Computed values

c-In2O3, vacant In site (Va_In), charge +2, spin 3/2, on the In site with 6 O at a mean 2.19 Å, about C2 symmetry, nucleus: In with 6 O at 2.13 to 2.23 Å, 2.18 Å from the atom with the most spin, mean of 2 alike by HSE (remark: a lower, rearranged state exists; the state is in doubt; the ground state is unsure) → e²Qq/h of ¹¹⁵In 158 MHz, asymmetry parameter of the electric-field-gradient (EFG) tensor 0.07, spin-up minus spin-down electron count in the atom's Voronoi cell -0.006 electrons, site-projected net spin of s character (PAW sphere) -0.004 electrons, PAW-sphere p spin population of the atom -0.006 electrons